Simulation summary

Calculations on PdCa2Si2 (space group P4/mbm, #127) with r2SCAN meta-GGA yield an interband contribution to ε2 at 0.5 eV of 3.3, an interband contribution to ε2 at 0.75 eV of 3.3, an interband contribution to ε2 at 1 eV of 15, an interband contribution to ε2 at 1.25 eV of 25, an interband contribution to ε2 at 1.5 eV of 29 and an interband contribution to ε2 at 2 eV of 16. With r2SCAN meta-GGA, we obtain for TbZnSn2 (space group P4/nmm) an interband contribution to ε2 at 3 eV of 19 and an interband contribution to ε2 at 5 eV of 6.9. With r2SCAN meta-GGA, we obtain for In5MgCa2 (space group I4/mmm, #139) an interband contribution to ε2 at 3 eV of 5.3 and an interband contribution to ε2 at 5 eV of 4.8. Calculations on In2Pd4YSr (space group P-6m2, #187) with r2SCAN meta-GGA yield an interband contribution to ε2 at 3 eV of 7.3 and an interband contribution to ε2 at 5 eV of 4.6. Calculations on WAlGe (space group P3212) with r2SCAN meta-GGA yield an interband contribution to ε2 at 0.5 eV of 25, an interband contribution to ε2 at 0.75 eV of 9.0, an interband contribution to ε2 at 1 eV of 13, an interband contribution to ε2 at 1.25 eV of 12, an interband contribution to ε2 at 1.5 eV of 13 and an interband contribution to ε2 at 2 eV of 16. Calculations on Y4Sb3S (space group Cmmm, #65) with r²SCAN+rVV10 yield an interband contribution to ε2 at 0.5 eV of 2.3, an interband contribution to ε2 at 0.75 eV of 0.88, an interband contribution to ε2 at 1 eV of 2.0, an interband contribution to ε2 at 1.25 eV of 5.0, an interband contribution to ε2 at 1.5 eV of 6.3 and an interband contribution to ε2 at 2 eV of 9.2. Calculations on Sn5Nb6Er (space group R-3m, #166) with r2SCAN meta-GGA yield an interband contribution to ε2 at 0.5 eV of 70, an interband contribution to ε2 at 0.75 eV of 49, an interband contribution to ε2 at 1 eV of 38, an interband contribution to ε2 at 1.25 eV of 29, an interband contribution to ε2 at 1.5 eV of 25 and an interband contribution to ε2 at 2 eV of 20. With r2SCAN meta-GGA, we obtain for Sn2ZnSr (space group P2_1/m, #11) an interband contribution to ε2 at 3 eV of 20 and an interband contribution to ε2 at 5 eV of 5.0. Calculations on Au8Ag4Ba (space group I4/mmm, #139) with r2SCAN meta-GGA yield an interband contribution to ε2 at 0.5 eV of 89, an interband contribution to ε2 at 0.75 eV of 74, an interband contribution to ε2 at 1 eV of 47, an interband contribution to ε2 at 1.25 eV of 28, an interband contribution to ε2 at 1.5 eV of 20 and an interband contribution to ε2 at 2 eV of 11. Calculations on MoW6Ta5 (space group Immm, #71) with r2SCAN meta-GGA yield an interband contribution to ε2 at 0.5 eV of 43, an interband contribution to ε2 at 0.75 eV of 30, an interband contribution to ε2 at 1 eV of 24, an interband contribution to ε2 at 1.25 eV of 23, an interband contribution to ε2 at 1.5 eV of 26 and an interband contribution to ε2 at 2 eV of 18. Calculations on Sn3InIr2Ca2 (space group Cm, #8) with r2SCAN meta-GGA yield an interband contribution to ε2 at 0.5 eV of 34, an interband contribution to ε2 at 0.75 eV of 35, an interband contribution to ε2 at 1 eV of 20, an interband contribution to ε2 at 1.25 eV of 15, an interband contribution to ε2 at 1.5 eV of 19 and an interband contribution to ε2 at 2 eV of 13. With r2SCAN meta-GGA, we obtain for VBiAgO5 (space group C2/c, #15) an interband contribution to ε2 at 3 eV of 3.0 and an interband contribution to ε2 at 5 eV of 5.2. With r²SCAN+rVV10, we obtain for RhPt3Se8 (space group R-3m, #166) an interband contribution to ε2 at 0.5 eV of 19, an interband contribution to ε2 at 0.75 eV of 7.6, an interband contribution to ε2 at 1 eV of 10, an interband contribution to ε2 at 1.25 eV of 12, an interband contribution to ε2 at 1.5 eV of 12 and an interband contribution to ε2 at 2 eV of 14. Calculations on GaHf4C2P (space group P-6m2, #187) with r2SCAN meta-GGA yield an interband contribution to ε2 at 0.5 eV of 13, an interband contribution to ε2 at 0.75 eV of 17, an interband contribution to ε2 at 1 eV of 15, an interband contribution to ε2 at 1.25 eV of 18, an interband contribution to ε2 at 1.5 eV of 22 and an interband contribution to ε2 at 2 eV of 13. Calculations on Ir3Sc2Ge (space group R-3m, #166) with r2SCAN meta-GGA yield an interband contribution to ε2 at 0.5 eV of 62, an interband contribution to ε2 at 0.75 eV of 67, an interband contribution to ε2 at 1 eV of 42, an interband contribution to ε2 at 1.25 eV of 36, an interband contribution to ε2 at 1.5 eV of 27 and an interband contribution to ε2 at 2 eV of 21. With r2SCAN meta-GGA, we obtain for In9Mg3Ca (space group C2/m, #12) an interband contribution to ε2 at 0.5 eV of 177, an interband contribution to ε2 at 0.75 eV of 101, an interband contribution to ε2 at 1 eV of 61, an interband contribution to ε2 at 1.25 eV of 44, an interband contribution to ε2 at 1.5 eV of 34 and an interband contribution to ε2 at 2 eV of 24.